Calculations on Mn₄Sb₂O₉ (space group P1̄) with r2SCAN+U yield a free energy of adsorption ΔG_ads of OH of 0.85 eV, a η_OER of 0.33 V and a Gibbs free energy change for converting adsorbed OH to adsorbed O of 1.56 eV.
With r2SCAN+U, we obtain for Fe5V(PO4)6 (space group R3) a free energy of adsorption ΔG_ads of OH of 1.34 eV, a η_OER of 1.25 V, a Gibbs free energy change for converting adsorbed OH to adsorbed O of 2.48 eV and an absolute difference between 1.6 eV and the free energy change of the OH-to-O step of 0.88 eV.